Computed values

Within DFT-HSE06, Zn at the Al position paired with C at the Al position in sapphire (aluminum(III) oxide) (charge +1, spin 1/2, about C1 symmetry) is found to have a total spin population on the Al atoms of -0.01 electrons, a total spin population on the C atoms of 0.00 electrons, a total spin population on the O atoms of 1.00 electrons and a total spin population on the Zn atoms of 0.02 electrons.
Within DD-PBE0 on HSE06 geometries, Ca at the Al position in wurtzite aluminium nitride (space group P6₃mc) (charge +1, spin 1, about Cs symmetry) is found to have a total spin population on the Al atoms of 0.00 electrons, a total spin population on the Ca atoms of 0.10 electrons and a total spin population on the N atoms of 1.91 electrons.